## F6SrV [R-3m]
DFT (r2SCAN) results
density: 4.144 g/cm³
mean distance to the nearest neighbour: 1.941 Å
lattice constant a: 7.150 Å
lattice constant c: 6.858 Å
mean distance from the Sr site to its 12 nearest neighbours: 2.708 Å

## NbO2Sc6Ta [Fm-3m]
DFT (r2SCAN) results
density: 5.524 g/cm³
mean distance to the nearest neighbour: 2.395 Å
lattice constant a: 8.846 Å
mean distance from Nb to its 12 nearest neighbours: 3.127 Å
mean distance from Ta to its 12 nearest neighbours: 3.127 Å

## Ba4PoTe3 [Pm-3m], +1.6% biaxial strain in the (001) plane
DFT (r2SCAN) results
density: 5.153 g/cm³
mean distance to the nearest neighbour: 3.534 Å
shortest distance from Ba to its first shell of neighbours: 3.534 Å
longest distance from Ba to its first shell of neighbours: 3.606 Å
strain normal to the (001) plane: -0.412 %

## AsPbSbZn [Cc]
DFT (r2SCAN) results
density: 6.562 g/cm³
mean distance to the nearest neighbour: 2.579 Å
lattice constant a: 8.736 Å
lattice constant b: 8.738 Å
lattice constant c: 7.598 Å
β of the conventional cell: 125.0 °